Computed values

Formula, Symmetry, Case, Theory, Strain energy Es [meV/atom], Mean in-plane normal stress in the tension-positive convention [GPa]
NaCl-type LaP, -, under biaxial strain of -2.4% in the (001) plane, GGA-PBE, 20.00, -5.099
MnFe4Co2, Fmm2, -0.8% biaxial strain in the (001) plane, MACE-MPA-0 (machine-learned potential), 1.686, -2.958